[AM05] NbMn2Ga (Fm-3m), spins alternating (111) planes: electronic DOS in a window of about ±0.4 eV centered on the Fermi energy = 1.381 states/eV per atom, largest on-site spin moment = 0.000 μ_B
[r2SCAN-L] V2Sb (I4/mmm): ΔHf = -0.02 eV per atom
[PBEsol] cubic CsPbCl3 (Pm-3m), biaxial ε∥ = -1%, (001) plane: me* = 0.24 m_0
[PET-OMat-S (machine-learned potential)] La3RuSn (Fmmm): average volume per atom = 28.6 Å³/atom
[PET-OMat-S (machine-learned potential)] Sc4PtAuAg6 (I4mm): ΔHf = -0.50 eV per atom
[PET-OMat-S (machine-learned potential)] Hf4Ru3Co (Pmmm), -0.5% biaxial strain in the (001) plane: E_strained − E_unstrained = 0.834 meV atom⁻¹, average in-plane stress (σxx + σyy)/2 (tensile > 0) = -1.608 GPa
[PBEsol] WAlO4 (Cmmm), -1.5% uniaxial strain along [010]: electronic DOS in a window of about ±0.2 eV centered on the Fermi energy = 0.215 states/eV per atom, E_strained − E_unstrained = 2.694 meV atom⁻¹, uniaxial stress (tension positive) = -5.915 GPa
[r²SCAN] AgSn2Se3 (Immm): average volume per atom = 24.4 Å³/atom
[r2SCAN+D3(BJ)] LiNb13O33 (C2/m), sheared by +1.5% between the [100] and [010] axes: τ = 0.254 GPa
[r²SCAN] LaNiNb2O7F (P4/mmm): ΔHf = -2.80 eV per atom
[HSE06] Rh3NiAl4 (P4/mmm) (remark: without LO-TO splitting): highest Γ-point phonon frequency = 426 cm-1
[r²SCAN] TiCu2Ga5 (I4/mmm): average volume per atom = 14.3 Å³/atom
[LDA] NbW2Se4Te2 (P3m1): calculated electronic band gap = 0.00 eV
[HSE06] Ca4ZnO5 (I4), +0.5% biaxial strain in the (001) plane: calculated smallest valence-to-conduction band gap at the same k-point = 4.780 eV, E_strained − E_unstrained = 0.418 meV atom⁻¹, average in-plane stress (σxx + σyy)/2 (tensile > 0) = 1.246 GPa
[r²SCAN] Fe6RuGe (P4/mmm): electronic DOS in a window of about ±0.2 eV centered on the Fermi energy = 0.704 states/eV per atom, spin polarization near EF = -28.08 %, largest on-site spin moment = 2.661 μ_B
[r2SCAN+SOC] TaNb2MoC4 (P1), Cm site ordering (remark: doubtful: the cells may differ in a second way, such as a distortion that only some of them made, so their differences needn't come from the stated change): electronic DOS in a window of about ±0.4 eV centered on the Fermi energy = 0.292 states/eV per atom
[PBEsol] ordered Mn3Si1.5Ge0.5 (R3m), at 12 gigapascals: electronic DOS in a window of about ±0.2 eV centered on the Fermi energy = 0.952 states/eV per atom, spin polarization near EF = 55.84 %, largest on-site spin moment = 0.941 μ_B
[MACE-MPA-0 (machine-learned potential)] Au2SnSb2 (R-3m), biaxial ε∥ = -3%, (0001) plane: E_strained − E_unstrained = 4.797 meV atom⁻¹, average in-plane stress (σxx + σyy)/2 (tensile > 0) = -0.946 GPa
[HSE06] Zr3NbIn2C2 (P3m1): electronic DOS in a window of about ±0.2 eV centered on the Fermi energy = 0.283 states/eV per atom
[PBEsol] LaYO2Te (I4mm), under biaxial strain of -2.4% in the (001) plane, other dimensions fixed: me* = 7.15 m_0
[rigid-ion Morse (force field)] Sr3NiO4 (R-3c): average volume per atom = 16.1 Å³/atom
[PBEsol] Ba3GeO5 (P-43m): isotropic shear modulus μ (Hill approximation) = 24.67 GPa, E_VRH = 66.97 GPa, elastic stiffness constant C11 = 101.8 GPa, elastic stiffness constant C12 = 66.47 GPa, elastic stiffness constant C44 = 30.83 GPa
[PBEsol+DMFT] Mn3FeCo4 (I4/mmm): largest lasting magnetic moment of any d shell in the paramagnetic regime = 1.531 μ_B, largest unscreened (instantaneous) d-shell local moment = 2.500 μ_B, quasiparticle mass renormalisation = 2.571
[HSE06+D3(BJ)] SnTi3S8 (R-3m): calculated electronic band gap = 0.53 eV